Q: What does transition-state theory on optB88-vdW//r2SCAN+rVV10 give for the reaction [C4H12NSi]* + Mo(MeCp)(CO)2(NO) → [C4H12NSi]Mo(MeCp)(CO)(NO)* + CO (Mo(MeCp)(CO)2(NO) = dicarbonyl(methylcyclopentadienyl)(nitrosyl)molybdenum) at a full inhibitor layer of bis(dimethylamino)dimethylsilane (bound by SiMe2(NMe2)2 + H* → SiC4H12N* + C2H7N; 1.8 per nm²) on amorphous Al₂O₃ surface with an OH density of 7.2 nm⁻² (1.11 nm² supercell, gas pressure 10 Pa) (remark: not checked against measurements; an unconfirmed saddle; one patch of a glass that a learned potential made; the slab has a lower form; with estimated vibrations)?
A: The base-10 logarithm of the per-site net rate in s⁻¹ at 150 °C, assuming no competing reactions is -17.0, the base-10 logarithm of the per-site net rate in s⁻¹ at 250 °C, assuming no competing reactions is -14.3 and the base-10 logarithm of the per-site net rate in s⁻¹ at 350 °C, assuming no competing reactions is -12.4.

Q: What does transition-state theory on r2SCAN+rVV10 give for the reaction Mo(PhEt)2 → Mo(PhEt)* + PhEt* (Mo(PhEt)2 = bis(ethylbenzene)molybdenum) at a full inhibitor layer of acetylacetone (enol) (bound by Hacac → C5H7O2* + ½ H2; 3.3 per nm²), less one molecule per cell, on bare Mo(110) (1.54 nm² cell, gas at 10 Pa) (remark: not checked against measurements; a by-product's leaving isn't counted; a spectator ligand has slipped on or left its metal; from a constrained structure, not a true saddle; other bonds change too; the top may be a constrained point on the way into the layer; with estimated vibrations)?
A: The base-10 logarithm of the per-site net rate in s⁻¹ at 150 °C, assuming no competing reactions is -28.3, the base-10 logarithm of the per-site net rate in s⁻¹ at 250 °C, assuming no competing reactions is -23.3 and the base-10 logarithm of the per-site net rate in s⁻¹ at 350 °C, assuming no competing reactions is -19.9.

Q: What does transition-state theory on rev-vdW-DF2//r2SCAN+rVV10 give for the reaction RuO4 → RuO4* (in which the surface's Si-N bond parts) at a full inhibitor layer of benzotriazole (bound by benzotriazole + NH2* → C6H4N3* + NH3; 3.4 per nm²) on amorphous Si3N4 with 4.3 NH2 and 4.3 NH per nm² (1.16 nm² cell, gas at 10 Pa) (remark: not checked against measurements; a structure isn't fully relaxed; from a constrained structure, not a true saddle; its edge-sharing tetrahedra may be unusually reactive; one patch of a glass that a learned potential made; the final products' energy is unknown; the slab has a lower form; with estimated vibrations)?
A: The base-10 logarithm of the per-site net rate in s⁻¹ at 150 °C, assuming no competing reactions is -35.4, the base-10 logarithm of the per-site net rate in s⁻¹ at 250 °C, assuming no competing reactions is -28.5 and the base-10 logarithm of the per-site net rate in s⁻¹ at 350 °C, assuming no competing reactions is -23.8.

Q: What does transition-state theory on r2SCAN+rVV10 give for the reaction O-[C6H11]* + HfCl4 → O-HfCl3* + [C6H11]Cl at a full inhibitor layer of 3-hexyne (bound by hexyne + H* → C6H11*; 2.7 per nm²) on amorphous TiO₂ surface with an OH density of 4.1 nm⁻² (1.46 nm² supercell, gas pressure 10 Pa) (remark: not checked against measurements; an unconfirmed saddle; one patch of a glass that a learned potential made; with estimated vibrations)?
A: The base-10 logarithm of the per-site net rate in s⁻¹ at 150 °C, assuming no competing reactions is -11.5, the base-10 logarithm of the per-site net rate in s⁻¹ at 250 °C, assuming no competing reactions is -6.8 and the base-10 logarithm of the per-site net rate in s⁻¹ at 350 °C, assuming no competing reactions is -3.6.

Q: What does transition-state theory on ωB97M-V//r2SCAN+rVV10 give for the reaction C6H12BO3* + H* → C6H13BO3 at a full inhibitor layer of pinacolborane (bound by HBpin + H* → BC6H12O2* + H2; 2.8 per nm²) on amorphous SiO₂ surface with an OH density of 4.1 nm⁻² (supercell area of 1.45 nm²) (remark: r2SCAN+rVV10 missed its lab check on layers' densities and losses; one patch of a glass that a learned potential made; the loss may only thin the layer; the reference surface relaxed to a lower form; the slab has a lower form)?
A: The base-10 logarithm of the per-site net rate in s⁻¹ at 150 °C, assuming no competing reactions is -8.5, the base-10 logarithm of the per-site net rate in s⁻¹ at 250 °C, assuming no competing reactions is -4.5, the base-10 logarithm of the per-site net rate in s⁻¹ at 350 °C, assuming no competing reactions is -1.7 and the base-10 logarithm of the per-site net rate in s⁻¹ at 450 °C, assuming no competing reactions is 0.2.

Q: What does transition-state theory on r2SCAN+rVV10 give for the reaction Si2Cl6 → Si2Cl5* + Cl* at a full inhibitor layer of butanethiol (bound by BuSH → C4H9* + S* + ½ H2; 2.7 per nm²) on bare W(110) (1.48 nm² cell, gas at 10 Pa) (remark: not checked against measurements; an unconfirmed saddle; the product can fall back, so it assumes a further step that takes 1 s; with estimated vibrations)?
A: The base-10 logarithm of the per-site net rate in s⁻¹ at 250 °C, assuming no competing reactions is -12.0, the base-10 logarithm of the per-site net rate in s⁻¹ at 400 °C, assuming no competing reactions is -12.4 and the base-10 logarithm of the per-site net rate in s⁻¹ at 550 °C, assuming no competing reactions is -12.6.

Task: estimate the transition-state theory on optB88-vdW//r2SCAN+rVV10 result for the reaction Hf(OtBu)4 → Hf(OtBu)3* + OtBu* (Hf(OtBu)4 = tetrakis(tert-butoxo)hafnium) at a full inhibitor layer of butylphosphonic acid (bound by BuPO3H2 → PC4H10O3* + ½ H2; 5.4 per nm²), less one molecule per cell, on bare Cu(111) (1.48 nm² cell, gas at 10 Pa) (remark: not checked against measurements; a surface atom is drawn up, over an unknown barrier; from a constrained structure, not a true saddle; the final products' energy is unknown; the inhibitors move aside, over an unknown barrier; the reference layer relaxed to a lower form; with estimated vibrations).
Answer: base-10 logarithm of the per-site net rate in s⁻¹ at 150 °C, assuming no competing reactions -30.7, base-10 logarithm of the per-site net rate in s⁻¹ at 250 °C, assuming no competing reactions -25.7 and base-10 logarithm of the per-site net rate in s⁻¹ at 350 °C, assuming no competing reactions -22.3

Task: estimate the transition-state theory on ωB97M-V//r2SCAN+rVV10 result for the reaction O-H* + HfCl4 → O-HfCl3* + HCl at a full inhibitor layer of acetic acid (bound by AcOH + OH* → C2H3O2* + H2O; 4.1 per nm²), less one molecule per cell, on Mo native oxide, modeled as a-MoO₃ with 4.1 OH/nm² (1.46 nm² supercell, gas pressure 10 Pa) (remark: not checked against measurements; a structure isn't fully relaxed; from a constrained structure, not a true saddle; one patch of a glass that a learned potential made; the reference layer relaxed to a lower form; the true top may be higher; with estimated vibrations).
Answer: base-10 logarithm of the per-site net rate in s⁻¹ at 150 °C, assuming no competing reactions 4.2, base-10 logarithm of the per-site net rate in s⁻¹ at 250 °C, assuming no competing reactions 4.1 and base-10 logarithm of the per-site net rate in s⁻¹ at 350 °C, assuming no competing reactions 4.0

Q: What does transition-state theory on rev-vdW-DF2//r2SCAN+rVV10 give for the reaction MoO2Cl2 → MoO2Cl* + Cl* at a full inhibitor layer of butanethiol (bound by BuSH + OH* → C4H9S* + H2O; 3.3 per nm²) on amorphous HfO₂ surface with an OH density of 6.7 nm⁻² (1.19 nm² supercell, gas pressure 10 Pa) (remark: not checked against measurements; from a constrained structure, not a true saddle; one patch of a glass that a learned potential made; the product can fall back, so it assumes a further step that takes 1 s; with estimated vibrations)?
A: The base-10 logarithm of the per-site net rate in s⁻¹ at 250 °C, assuming no competing reactions is -9.7, the base-10 logarithm of the per-site net rate in s⁻¹ at 400 °C, assuming no competing reactions is -10.6 and the base-10 logarithm of the per-site net rate in s⁻¹ at 550 °C, assuming no competing reactions is -11.1.

Q: What does transition-state theory on r2SCAN+rVV10 give for the reaction Ru(EtCp)2 → C14H17Ru* + H* (by C-H scission; Ru(EtCp)2 = bis(ethylcyclopentadienyl)ruthenium) at a full inhibitor layer of ethanol (bound by EtOH → C2H5O* + ½ H2; 5.4 per nm²) on bare Co(0001) (1.47 nm² cell, gas at 10 Pa) (remark: not checked against measurements; a product has no bond to the surface, and might desorb; an unconfirmed saddle; assumes that the H is carried off; the inhibitors move aside, over an unknown barrier; with estimated vibrations)?
A: The base-10 logarithm of the per-site net rate in s⁻¹ at 150 °C, assuming no competing reactions is -22.7, the base-10 logarithm of the per-site net rate in s⁻¹ at 250 °C, assuming no competing reactions is -18.6 and the base-10 logarithm of the per-site net rate in s⁻¹ at 350 °C, assuming no competing reactions is -15.8.

Task: estimate the transition-state theory on rev-vdW-DF2//r2SCAN+rVV10 result for the reaction CH3S* → CH3* + S* at a full inhibitor layer of methanethiol (bound by MeSH → CH3S* + ½ H2; 6.2 per nm²) on clean TiN(100) surface (supercell area of 1.78 nm²) (remark: r2SCAN+rVV10 missed its lab check on layers' densities and losses; the product can fall back, so it assumes a further step that takes 1 s; the products may lie far above their lowest places).
Answer: base-10 logarithm of the per-site net rate in s⁻¹ at 150 °C, assuming no competing reactions -13.6, base-10 logarithm of the per-site net rate in s⁻¹ at 250 °C, assuming no competing reactions -11.0, base-10 logarithm of the per-site net rate in s⁻¹ at 350 °C, assuming no competing reactions -9.3 and base-10 logarithm of the per-site net rate in s⁻¹ at 450 °C, assuming no competing reactions -8.0

Task: estimate the transition-state theory on optB88-vdW//r2SCAN+rVV10 result for the reaction [C2H5S]* + HfCp(NMe2)3 → NMe2* + [C2H5S]Hf(C5H5)(NMe2)2 (HfCp(NMe2)3 = (cyclopentadienyl)tris(dimethylamido)hafnium) at a full inhibitor layer of ethanethiol (bound by EtSH → C2H5S* + ½ H2; 6.3 per nm²), less one molecule per cell, on bare Ru(0001) surface (1.57 nm² supercell, gas pressure 10 Pa) (remark: not checked against measurements; from a constrained structure, not a true saddle; the final products' energy is unknown; with estimated vibrations).
Answer: base-10 logarithm of the per-site net rate in s⁻¹ at 150 °C, assuming no competing reactions -51.0, base-10 logarithm of the per-site net rate in s⁻¹ at 250 °C, assuming no competing reactions -42.6 and base-10 logarithm of the per-site net rate in s⁻¹ at 350 °C, assuming no competing reactions -36.9